First-principles data

At the HISS level, the hexagonal NbTa2ZrN4(11-20) surface (space group P-6m2) (slab thickness = 7.5 Å) (remark: doubtful: it includes the strain energy of another functional's geometry) shows a surface energy of 2.8 J/m2. According to SevenNet-l3i5 (machine-learned potential), the monoclinic Lu2Si2O7(010) surface (space group P2_1/c) (slab thickness = 5.3 Å) has a surface energy of 1.1 J/m2. At the EAM (force field) level, the tetragonal Al2Ta3(100) surface (space group P4/mbm) (slab thickness = 10.4 Å) shows a surface energy of 1.1 J/m2. At the DFT (PBEsol) level, the (100) surface of BaPtZn3 (space group I4mm) (8.8 Å film) (remark: doubtful: the cells may differ in a second way, such as a distortion that only some of them made, so their differences needn't come from the stated change) shows a surface energy of 0.7 J/m2. According to vdW-DF-C09, the tetragonal PdRh4Ta5(101) surface (space group P4/mmm) (slab thickness = 5.6 Å) (remark: doubtful: it includes the strain energy of another functional's geometry) has a surface energy of 3.2 J/m2. At the HISS level, the orthorhombic Mg2SiO4(001) surface (space group Fddd) (slab thickness = 5.4 Å) (remark: doubtful: it includes the strain energy of another functional's geometry) shows a surface energy of 1.2 J/m2. According to HSE06 hybrid DFT, the tetragonal GaNaO2(110) surface (space group I-42d) (slab thickness = 5.5 Å) has a surface energy of 1.1 J/m2. At the EAM (force field) level, the monoclinic Mo4W2Ta2Ti(001) surface (space group C2/m) (slab thickness = 13.4 Å) shows a surface energy of 2.2 J/m2. According to r2SCAN meta-GGA, the monoclinic Sn4Au4Cu3In(100) surface (space group C2/m) (slab thickness = 19.9 Å) has a surface energy of 0.6 J/m2. At the AM05 level, the (10-10) surface of TiRu3Al2 (space group P-3m1) (11.1 Å film) (remark: doubtful: it includes the strain energy of another functional's geometry) shows a surface energy of 3.0 J/m2. According to SOGGA, the orthorhombic Co2NbScSb2(010) surface (space group Pmn2_1) (slab thickness = 8.4 Å) (remark: doubtful: it includes the strain energy of another functional's geometry) has a surface energy of 2.2 J/m2. At the PET-OMat-S (machine-learned potential) level, the trigonal Cd2Mg2S3Te(11-20) surface (space group P3m1) (slab thickness = 6.3 Å) shows a surface energy of 0.3 J/m2. According to SevenNet-0 (machine-learned potential), the (11-20) surface of BaPd2Ga (space group R-3m) (13.1 Å film) has a surface energy of 0.7 J/m2. According to HISS, the orthorhombic WTiB2(010) surface (space group Pmc2_1) (slab thickness = 13.4 Å) (remark: doubtful: it includes the strain energy of another functional's geometry) has a surface energy of 4.6 J/m2. At the HSE06 hybrid DFT level, the rhombohedral Ga2IrBa(10-10) surface (space group R-3m) (slab thickness = 12.3 Å) (remark: doubtful: it includes the strain energy of another functional's geometry) shows a surface energy of 1.1 J/m2. According to HSE06 hybrid DFT, the (10-10) surface of Sc4RuZnGa2 (space group R-3m) (4.0 Å film) (remark: doubtful: it includes the strain energy of another functional's geometry) has a surface energy of 1.6 J/m2.